| crystal | case | theory | remark | NQCC C_Q for ¹⁷O [MHz] |
|---|---|---|---|---|
| InGaZnO4 in the amorphous state | O atom (bonded to 1 In, 2 Ga and 1 Zn; 2.86 Å from the defect) at interstitial H (charge -1; as H on metal; nearest metals Ga at 1.6 Å, Zn at 1.8 Å, Zn at 2.9 Å, Ga at 3.1 Å and Zn at 3.5 Å) | HSE06 on r²SCAN geometries | such values missed their lab check; a learned potential made the glass; usually not the lowest form at this charge; includes a lasting rearrangement of the glass | -2.52 |